Calculated properties

compound, space group, system, method, E_f [eV atom⁻¹], experimental value
RbAuSe (rubidium gold selenide), "Pmma, no. 51", -, r²SCAN+rVV10, -0.8, -
Cu2Mn3O8 (copper manganese oxide), "C2/m, no. 12", -, DFT-r2SCAN, -1.5, -
(SBrF2)(AsF6), "P21, no. 4", -, r²SCAN+D4, -1.9, -
PtAlSb (platinum aluminum antimonide), "F-43m, no. 216", -, DFT-r2SCAN, -0.6, -
Bi2Sb4Te7Se2, P-3m1, -, r²SCAN+D4, -0.2, -
cotunnite-type ZrO2, Pnma, -, r²SCANh, -3.7, ZrO2 (phase not stated): formation enthalpy -1097 kJ/mol (298 K)
PbS2O7, "C2/c, no. 15", -, DFT-PBE, -1.3, -
Na3SrTaO5 (sodium strontium tantalum oxide), "P-1, no. 2", -, DFT-r2SCAN, -2.6, -
Li, P63/mmc, -, DFT-r2SCAN, 0.1, -
Li-Mo-Ir compound Li3MoIr3, "P3m1, no. 156", spin-restricted, DFT-r2SCAN, -0.2, -
Li-Sc-Tl compound LiScTl, "P63/mmc, no. 194", -, DFT-r2SCAN, -0.3, -
SrHgAsF, "P4/nmm, no. 129", -, DFT-r2SCAN, -1.9, -
LiLa4CoO8, Cmmm, -, r²SCAN+U, -3.2, -
Bi2CoMnO6 (bismuth cobalt manganese oxide), "P21/c, no. 14", -, r²SCAN+U, -1.5, -
NiMn2(BO3)2, "P21212, no. 18", -, r²SCAN+U, -2.2, -
double perovskite Ba2YOsO6, -, -, DFT-PBE, -2.5, -